DFT results

| crystal | space group | functional | result |
|---|---|---|---|
| hexagonal TmPdIn | P6̄2m | DFT-r2SCAN | In-site V_zz -5.95 ×10²¹ V/m²; asymmetry parameter of the electric field gradient at In 0.64; magnitude of the In quadrupole coupling constant 111 MHz; position of the highest-frequency peak in the indium NQR spectrum 17.9 MHz |
| orthorhombic Ti₅Ta₂Nb | Fmm2 | DFT-r2SCAN | Ta-site V_zz 14.2 ×10²¹ V/m²; asymmetry parameter of the electric field gradient at Ta 0.59; magnitude of the Ta quadrupole coupling constant 1086 MHz; position of the highest-frequency peak in the tantalum NQR spectrum 224 MHz; Nb-site V_zz -5.18 ×10²¹ V/m²; asymmetry parameter of the electric field gradient at Nb 0.95 |
| monoclinic MgNiFe₄O₈ | C2/m | r²SCAN+U | Mg-site V_zz 0.30 ×10²¹ V/m²; asymmetry parameter of the electric field gradient at Mg 0.32; magnitude of the Mg quadrupole coupling constant 1.45 MHz; position of the highest-frequency peak in the magnesium NQR spectrum 0.427 MHz; Ni-site V_zz 1.83 ×10²¹ V/m²; asymmetry parameter of the electric field gradient at Ni 0.02 |
| tetragonal Sc₄NiBi₂ | I4/mcm | DFT-r2SCAN | Sc-site V_zz 1.04 ×10²¹ V/m²; asymmetry parameter of the electric field gradient at Sc 0.06; magnitude of the Sc quadrupole coupling constant 5.53 MHz; position of the highest-frequency peak in the scandium NQR spectrum 1.18 MHz; Ni-site V_zz 5.25 ×10²¹ V/m²; asymmetry parameter of the electric field gradient at Ni 0.00 |
| orthorhombic ordered Na₀.₅Li₁.₅Ge | Pnma | DFT-r2SCAN | Na-site V_zz -0.89 ×10²¹ V/m²; asymmetry parameter of the electric field gradient at Na 0.42; magnitude of the Na quadrupole coupling constant 2.24 MHz; position of the highest-frequency peak in the sodium NQR spectrum 1.15 MHz |
| Fe3Sn7 | Im-3m | DFT-r2SCAN | Fe-site V_zz -1.62 ×10²¹ V/m²; asymmetry parameter of the electric field gradient at Fe 0.00 |
| monoclinic K₅SnSb₃ | P2₁/c | r²SCAN+rVV10 | Sn-site V_zz -5.65 ×10²¹ V/m²; asymmetry parameter of the electric field gradient at Sn 0.75 |
| tetragonal In₄Sn₅Bi | P4/mmm | DFT-r2SCAN | Bi-site V_zz -5.52 ×10²¹ V/m²; asymmetry parameter of the electric field gradient at Bi 0.00; magnitude of the Bi quadrupole coupling constant 56.3 MHz; position of the highest-frequency peak in the bismuth NQR spectrum 9.38 MHz |